Computed values

crystal	symmetry	functional	result
Cs3SrPu2Br9	P-3m1	r²SCAN+U	mean Bader basin volume (Cs) 46.1 Å³; mean Bader basin volume (Sr) 18.8 Å³; mean Bader basin volume (Pu) 24.4 Å³; mean Bader basin volume (Br) 46.0 Å³
In2Ga5Sn2	C2/m	DFT (r2SCAN)	mean Bader basin volume (In) 23.8 Å³; mean Bader basin volume (Ga) 19.9 Å³; mean Bader basin volume (Sn) 26.5 Å³
La2RhPd4Sb3	P-4m2	DFT (r2SCAN)	mean Bader basin volume (La) 22.5 Å³; mean Bader basin volume (Rh) 20.3 Å³; mean Bader basin volume (Pd) 20.4 Å³; mean Bader basin volume (Sb) 23.4 Å³
Y2NiIrIn4	Amm2	DFT (r2SCAN)	mean Bader basin volume (Y) 16.6 Å³; mean Bader basin volume (Ni) 18.3 Å³; mean Bader basin volume (Ir) 26.4 Å³; mean Bader basin volume (In) 23.0 Å³
Ba3Cu2Al2F16	P21	r²SCAN+U	mean Bader basin volume (Ba) 23.4 Å³; mean Bader basin volume (Cu) 9.1 Å³; mean Bader basin volume (Al) 3.0 Å³; mean Bader basin volume (F) 13.4 Å³
C8H24N4O20P4	P-1	r²SCAN+rVV10	mean Bader basin volume (C) 6.4 Å³; mean Bader basin volume (H) 3.3 Å³; mean Bader basin volume (P) 3.0 Å³; mean Bader basin volume (O) 16.9 Å³; mean Bader basin volume (N) 12.2 Å³
MgCoP2O7	P21/c	r²SCAN+U	mean Bader basin volume (Mg) 5.0 Å³; mean Bader basin volume (Co) 9.7 Å³; mean Bader basin volume (P) 2.7 Å³; mean Bader basin volume (O) 14.4 Å³
C14H17FO4	P-1	r²SCAN+rVV10	mean Bader basin volume (C) 8.5 Å³; mean Bader basin volume (H) 5.9 Å³; mean Bader basin volume (O) 15.1 Å³; mean Bader basin volume (F) 14.6 Å³
Sr2CeSnO6	P21/c	DFT (r2SCAN)	mean Bader basin volume (Sr) 16.8 Å³; mean Bader basin volume (Ce) 15.2 Å³; mean Bader basin volume (Sn) 10.0 Å³; mean Bader basin volume (O) 14.6 Å³
hexagonal BaCl2	-	r²SCAN+rVV10	mean Bader basin volume (Ba) 25.7 Å³; mean Bader basin volume (Cl) 30.3 Å³
Ca3Ni	Cmcm	r²SCAN+rVV10	mean Bader basin volume (Ca) 22.1 Å³; mean Bader basin volume (Ni) 53.9 Å³
Li2MnI4	I-42m	r²SCAN+U+rVV10	mean Bader basin volume (Li) 4.2 Å³; mean Bader basin volume (Mn) 16.0 Å³; mean Bader basin volume (I) 55.6 Å³
C20H13BrClN3O	P-1	r²SCAN+rVV10	mean Bader basin volume (C) 10.0 Å³; mean Bader basin volume (H) 6.3 Å³; mean Bader basin volume (O) 18.2 Å³; mean Bader basin volume (N) 13.9 Å³; mean Bader basin volume (Br) 37.8 Å³; mean Bader basin volume (Cl) 28.6 Å³
WFe5Al4	P4/mmm	DFT (r2SCAN)	mean Bader basin volume (W) 15.9 Å³; mean Bader basin volume (Fe) 16.4 Å³; mean Bader basin volume (Al) 7.3 Å³
C12H15N3O	P-1	r²SCAN+rVV10	mean Bader basin volume (C) 9.4 Å³; mean Bader basin volume (H) 6.2 Å³; mean Bader basin volume (O) 16.9 Å³; mean Bader basin volume (N) 13.3 Å³
Li2Eu5O8	C2/m	DFT (r2SCAN)	mean Bader basin volume (Li) 2.7 Å³; mean Bader basin volume (Eu) 15.7 Å³; mean Bader basin volume (O) 14.2 Å³
SrCa2Ni9	R-3m	DFT (r2SCAN)	mean Bader basin volume (Sr) 15.8 Å³; mean Bader basin volume (Ca) 12.5 Å³; mean Bader basin volume (Ni) 14.9 Å³
Ho5Sb3	P63/mcm	r²SCAN+rVV10	mean Bader basin volume (Ho) 20.5 Å³; mean Bader basin volume (Sb) 36.3 Å³
La3Zn2In3	Cmcm	DFT (r2SCAN)	mean Bader basin volume (La) 26.2 Å³; mean Bader basin volume (Zn) 22.5 Å³; mean Bader basin volume (In) 31.2 Å³
Pt3Cu3In2	Pmmm	DFT (r2SCAN)	mean Bader basin volume (Pt) 18.9 Å³; mean Bader basin volume (Cu) 11.9 Å³; mean Bader basin volume (In) 14.1 Å³
La2Pt9Ga16	Immm	DFT (r2SCAN)	mean Bader basin volume (La) 21.5 Å³; mean Bader basin volume (Pt) 22.8 Å³; mean Bader basin volume (Ga) 13.7 Å³
Rb2SnSb2Se6	P-3	r²SCAN+rVV10	mean Bader basin volume (Rb) 29.1 Å³; mean Bader basin volume (Sn) 17.0 Å³; mean Bader basin volume (Sb) 26.4 Å³; mean Bader basin volume (Se) 36.9 Å³
Cu2AuGaSe4	I-42m	DFT (r2SCAN)	mean Bader basin volume (Cu) 14.7 Å³; mean Bader basin volume (Au) 25.2 Å³; mean Bader basin volume (Ga) 14.8 Å³; mean Bader basin volume (Se) 27.1 Å³
LaPtCuGe2	I-4m2	DFT (r2SCAN)	mean Bader basin volume (La) 21.4 Å³; mean Bader basin volume (Pt) 22.5 Å³; mean Bader basin volume (Cu) 14.2 Å³; mean Bader basin volume (Ge) 18.2 Å³
BaNp6F25	R-3m	r²SCAN+U	mean Bader basin volume (Ba) 27.1 Å³; mean Bader basin volume (Np) 15.0 Å³; mean Bader basin volume (F) 13.4 Å³
Ca8Pt2Au	Cm	DFT (r2SCAN)	mean Bader basin volume (Ca) 20.1 Å³; mean Bader basin volume (Pt) 59.1 Å³; mean Bader basin volume (Au) 57.5 Å³
Cs6Br5	C2/m	r²SCAN+rVV10	mean Bader basin volume (Cs) 46.0 Å³; mean Bader basin volume (Br) 49.6 Å³
WPdPt	Imm2	DFT (r2SCAN)	mean Bader basin volume (W) 13.6 Å³; mean Bader basin volume (Pd) 14.5 Å³; mean Bader basin volume (Pt) 16.9 Å³
CaIrSiO6	P-31c	DFT (r2SCAN)	mean Bader basin volume (Ca) 12.1 Å³; mean Bader basin volume (Ir) 10.9 Å³; mean Bader basin volume (Si) 2.5 Å³; mean Bader basin volume (O) 13.3 Å³
LaMo2Ge2C	P4/mmm	DFT (r2SCAN)	mean Bader basin volume (La) 20.8 Å³; mean Bader basin volume (Mo) 15.2 Å³; mean Bader basin volume (Ge) 19.7 Å³; mean Bader basin volume (C) 11.5 Å³
Ca2MgRh2	P4/mbm	DFT (r2SCAN)	mean Bader basin volume (Ca) 14.1 Å³; mean Bader basin volume (Mg) 9.7 Å³; mean Bader basin volume (Rh) 34.1 Å³
Pb2Zn3(PO4)2(TeO3)2	P21/c	DFT (r2SCAN)	mean Bader basin volume (Pb) 21.4 Å³; mean Bader basin volume (Zn) 10.0 Å³; mean Bader basin volume (P) 2.9 Å³; mean Bader basin volume (Te) 17.2 Å³; mean Bader basin volume (O) 14.6 Å³